crystal, space group, case, theory, remark, result
a-InZnO (In:Zn = 1:5), -, "In atom (bonded to 6 O at 2.16 to 2.31 Å), non-defective cell, melt-quench realization 3", r2SCAN with semicore states, "such values missed their lab check, which had only other elements; a learned potential made the glass", quadrupole coupling C_Q of ¹¹⁵In 187 MHz
Mn at the Mo(110)/Ru(0001) coincidence interface, -, "1 solute per 1.05 nm², 15:16 surface unit cell match, twist angle 24.7°, Ru strain 3% and 0.9%", r2SCAN, "this method missed its lab check; an idealized interface, with no sites tried inside the Ru", Rice-Wang change in the work of separation per solute atom (negative if embrittling) (solute on the Mo fracture surface) -0.34 eV; change in the work of separation per area (solute on the Mo fracture surface) -0.05 J/m²
adsorbate-free Co(0001), -, "reaction F* + H* → HF (ligand's removal by adsorbed hydrogen; following HF → F* + H*), 0.84 nm² simulation cell", transition-state theory on r2SCAN+rVV10, not checked against measurements, log10 of the rate constant of crossing the barrier in s⁻¹ (100 °C) -9.0; log10 of the rate constant of crossing the barrier in s⁻¹ (200 °C) -4.1; log10 of the rate constant of crossing the barrier in s⁻¹ (300 °C) -0.9; log10 of the rate constant of crossing the barrier in s⁻¹ (400 °C) 1.4
amorphous BN with sp² bonding, -, "reaction B-N + H2S → B-SH + H-N of one molecule with one B-N bond, one site selected for a low-lying transition state and product, d(B–N) = 1.48 Å, ∠B–N–B = 102° and 143° involving this bond, attacked B with 3 N neighbors, leaving N with 3 B", r2SCAN+rVV10, this method missed its lab check on reaction energies; the glass is a bond-switching model; other bonds change too, "free energy of reaction (each gas at 1 bar, 25 °C) -1.34 eV; free energy of reaction (each gas at 1 bar, 400 °C) -0.69 eV; free energy of reaction (each gas at 1 bar, 900 °C) 0.13 eV"
"La-doped layered hexagonal ZnO with charge-compensating cation vacancies (La on 12.5%, vacancies on 6.25% of cation sites), layers held flat", -, "relaxed lattice parameters and positions (zero stress), one Zn39La6O48 SQS, no configurational averaging", LDA, not checked against measurements, energy relative to the wurtzite phase 143.0 meV per formula unit
InAl7N8, Cm, "Pt interstitial defect, alloy with an ordered atomic arrangement", r2SCAN, -, Bader charge of the Pt atom (defect charge +4) 0.74 e; Bader charge of the Pt atom (defect charge +2) -0.14 e; Bader charge of the Pt atom (defect charge +1) -0.52 e; Bader charge of the Pt atom (defect charge 0) -0.79 e
bare (10-10) face of AlN, -, "C atom (in C4F3; bonded to F and C, and to Al of the surface) of reacted hexafluorobutadiene (split into 3 × F (on Al) and C4F3 (on Al and N)), surface coverage 1.08 nm⁻²", r2SCAN on r2SCAN+rVV10 geometries, other products may be lower, "Bader charge of C (ground state) 0.13 e; Bader charge of C (with the core hole, counting its charge) -0.59 e; adsorbate's gain of Bader electrons with the core hole (which overstates the charge transfer) 0.43"
"the aqueous conversion of [Ce(C3H2O4)2(H2O)4]⁻ (square antiprismatic, doublet, ligand bound by 4 carboxyl O) to [Ce(C3H2O4)2(H2O)3]⁻ (pentagonal bipyramidal, doublet, ligand bound by 4 carboxyl O)", -, "balanced by liquid water; ligand, in any protonation state: malonate", LC-ωPBE-D3(BJ)/SMD//B3LYP-D4 with no outer waters, not checked against measurements, standard Gibbs energy change at 25 °C -1.2 kJ/mol
Ti5Si3, P63/mcm, "H trapped at a vacancy of Si, H next to 3 Ti", r2SCAN, -, Bader charge of H -0.78 e; Bader volume of H 7.7 Å³
Pt at the Mo(110)/TiN(111) coincidence interface with Ti-terminated TiN, -, "1 solute per 0.98 nm², 14:13 surface unit cell match, twist angle 0.8°, TiN strain 0.2% and -2.7%", RPBE, "the same calculation in r2SCAN missed its lab check; an idealized interface, with no sites tried inside the TiN", Rice-Wang change in the work of separation per solute atom (negative if embrittling) (solute on the Mo fracture surface) -0.32 eV
"chlorinated α-Al2O3(0001), with 5.1 terminal Cl and 5.1 bridging OH per nm²", -, "reaction O-H* + Hf(NEtMe)4 → O-Hf(NEtMe)3* + HNEtMe (first ligand exchange), 1.37 nm² cell", RPBE//r2SCAN+rVV10, r2SCAN+rVV10 missed its lab check on barriers; other bonds change too, activation barrier (largest rise from a minimum to a saddle) 3.03 eV; transition-state energy (relative to the separated reactants) 3.43 eV; reverse barrier (from an intermediate) 4.60 eV
a-InGaO (In:Ga = 1:5), -, "O atom (of a hydroxyl; neighbours Ga at 1.86 Å (which has 4 O), In at 2.11 Å (6 O); H at 1.001 Å; 1.0 Å from the defect) at interstitial H (charge -1; as a hydroxyl; nearest metals Ga at 2.2 Å, Ga at 2.3 Å, In at 2.7 Å, Ga at 3.3 Å and Ga at 3.6 Å)", r2SCAN, "not checked against measurements; a learned potential made the glass; the structure isn't a minimum in HSE06; it may ionize in a larger cell; metals trap two of the electrons, and in HSE06 such forms are almost never as stable as charge +1; without the cell's charged background, about 0.2 eV higher per unit of positive charge; with the core hole its sign may differ", initial-state O 1s binding-energy shift (relative to its element's mean in the defect-free film) 0.34 eV; initial-state O 1s binding-energy shift (relative to the same atom without the defect) 0.12 eV